DFT results

## Cl + Ir system (two neutral atoms in free space), lowest electronic state identified
scalar-relativistic r2SCAN results
ΔE from the lowest to the next-lowest electronic configuration found at R = 0.9 Å: 0.53 eV
ΔE from the lowest to the next-lowest electronic configuration found at R = 1 Å: 0.32 eV
ΔE from the lowest to the next-lowest electronic configuration found at R = 1.8 Å: 0.34 eV
ΔE from the lowest to the next-lowest electronic configuration found at R = 2 Å: 0.07 eV

## gaseous In(NCO)2⁻, singlet, anion of: bis(isocyanato)indium
ωB97X-D3(BJ) results
ZPVE: 0.671 eV
lowest harmonic frequency: 18 cm-1
highest harmonic vibrational frequency: 2280 cm-1

## O/TiN(111) (1 ML in bulk-continuation N sites, 1/3 of the O present as OH), O atom (bonded to Ru, and to Ti of the surface; one of 2 alike) of intact adsorbed RuO4, surface coverage 1.08 nm⁻²
r2SCAN on r2SCAN+rVV10 geometries results
remark: an idealized termination; partly dissociated, with a bond stretched by over 18%; a bond of the surface opens
net Bader charge of the oxygen atom in the ground state: -0.96 e
O Bader charge (core-hole state, incl. hole charge): -0.66 e
ΔN_Bader of the adsorbate (core-hole state minus ground state, overestimates charge transfer): 0.82
range of initial-state O 1s core-level shifts among like atoms (max − min): 0.20 eV

## clean molybdenum (110) surface, reaction MoCp2H2 → C10H11Mo* + H* (by C-H scission; MoCp2H2 = bis(cyclopentadienyl)dihydridomolybdenum) at a full inhibitor layer of (dimethylamino)trimethylsilane (bound by SiMe3(NMe2) → SiC5H14N* + ½ H2; 2.0 per nm²), cell footprint 1.54 nm²
rev-vdW-DF2//r2SCAN+rVV10 results
remark: not checked against measurements; the inhibitors move aside, over an unknown barrier; the top may be a constrained point on the way into the layer
E_TS − E(separated reactants): 0.09 eV
shift of the transition-state energy by the inhibitor, inhibited less uninhibited surface, each at its best site: 2.85 eV

## POF3/Ru(0001)
optB88-vdW//rev-vdW-DF2 results
remark: the same calculation in rev-vdW-DF2 missed its lab check on binding energies; some starts fell apart, so it may be short-lived
harmonic free energy of adsorption at 10 Pa and 200 °C: 0.26 eV
harmonic free energy of adsorption at 10 Pa and 300 °C: 0.51 eV
harmonic free energy of adsorption at 10 Pa and 400 °C: 0.75 eV

## monoclinic HfO2 (No. 14), Co-on-Hf substitution (Co_Hf), charge +2, spin 3/2, about C1 symmetry, nucleus: O with 1 Co at 1.93 Å and 3 Hf at 2.22 to 2.67 Å, 1.93 Å from the atom with the most spin
HSE results
remark: a lower, rearranged state exists; the ground state is unsure
p contribution to the site's PAW-sphere spin magnetisation: 0.105 electrons

## Mn + Ba system (two neutral atoms in free space), lowest-lying state found, unrestricted orbitals
scalar-relativistic r2SCAN results
mean-square total spin ⟨S²⟩ at a distance of 2.2 Å: 4.48
mean-square total spin ⟨S²⟩ at a distance of 2.4 Å: 4.86
mean-square total spin ⟨S²⟩ at a distance of 2.6 Å: 5.15

## zincblende AlP (No. 216), Sb-on-P substitution (Sb_P), charge state q = 0
PBEsol (partly with r2SCAN force constants) + T-matrix and Boltzmann transport results
remark: the same calculation in r2SCAN missed its lab check
lattice contribution to the thermal conductivity at room temperature with 1 × 10¹⁷ defects per cm³: 82.1 W/m-K
lattice thermal conductivity κ_L (300 K, 1e18 defects/cm³): 78.3 W/m-K
lattice thermal conductivity (LTC) with 1 × 10^19 defects/cm^3 at room temperature: 64.0 W/m-K
phonon thermal conductivity at room temperature and a defect density of 1 × 10²⁰ cm⁻³: 38.2 W/m-K
κ_L at room temperature with 1 × 10²¹ defects/cm³: 14.0 W/m-K